Simulation summary

Calculations on the (0 0 1) face of TiSnS4 [#14] (d_slab = 9.1 Å) with N12 yield a theoretical bandgap of 0.30 eV.

Calculations on the (100) surface of CaNiGe [P4/nmm] (6.2 Å film) with HISS yield a theoretical bandgap of 0.00 eV.

With HISS, we obtain for the (1 0 0) face of RbK2NbO4 [#121] (d_slab = 14.8 Å) a theoretical bandgap of 4.97 eV.

Calculations on the (1 0 0) face of TiCo2NiSi2 [#31] (d_slab = 7.2 Å) with OFR2 yield a theoretical bandgap of 0.00 eV.